First-principles data

At the r2SCAN+rVV10 level, the reaction SiMe3(NMe2) → SiMe3* + NMe2* (with further changes of bonds; SiMe3(NMe2) = (dimethylamino)trimethylsilane) on Cu2O(100) with 5.6 bridging OH per nm² (a model of copper's native oxide) (1.43 nm² cell) (remark: not checked against measurements; other bonds change too) shows a ΔE_rxn (separated reactants → adsorbed products) of -1.39 eV.
At the r2SCAN+rVV10 level, a substrate-free HfO2 film 5 cation layers thick, cut parallel to the (-111) plane of the monoclinic P21/c crystal (with 3 H2O taken up on each face per 44 Å² cell) (remark: not checked against measurements) shows a (d_1,2 − d_bulk)/d_bulk for cation planes numbered from the surface (mean over both sides of the slab) of -0.1 % and a (d_2,3 − d_bulk)/d_bulk for cation planes numbered from the surface (mean over both sides of the slab) of 0.2 %.
According to rev-vdW-DF2, the reaction 5 Al(C2H5)3(g) + TaF5(g) → Ta(s) + 5 Al(C2H5)2F(g) + 5/2 C2H4(g) + 5/2 C2H6(g) (remark: this method missed its lab check, putting depositions too far uphill) has a ΔEel for the reaction of -1.47 eV, a thermodynamic driving force as ΔG of reaction at 200 °C, each gas at 1 bar of -4.27 eV, a thermodynamic driving force as ΔG of reaction at 300 °C, each gas at 1 bar of -4.84 eV and a thermodynamic driving force as ΔG of reaction at 400 °C, each gas at 1 bar of -5.38 eV.
According to optB88-vdW//rev-vdW-DF2, the reaction cyclo[CH2CH2CH2CH2CHCH]* → cyclo[CH2CH2CH2CHCHCH]* + H* on Cu(111) (remark: the same calculation in rev-vdW-DF2 missed its lab check) has an activation barrier relative to the adsorbed reactant of 1.18 eV and a transition-state energy referenced to the vapour-phase reactant of 0.47 eV.